| Compound | Space group | Case | Functional | Remark | Result |
|---|---|---|---|---|---|
| Zr2NbPt9 | P4/mmm | - | r²SCAN | doubtful: the average over energy may be far from the value at the Fermi level itself, and can even change the other way | DOS within ~0.4 eV of E_F 0.641 states/eV per atom |
| CdGa2O4 | Ama2 | point defect N_O (site 1 of 3), 1 in 24 | r²SCAN | - | net μ_spin per cell 1 Bohr magnetons; max. atomic spin moment m_s 0.617 Bohr magnetons |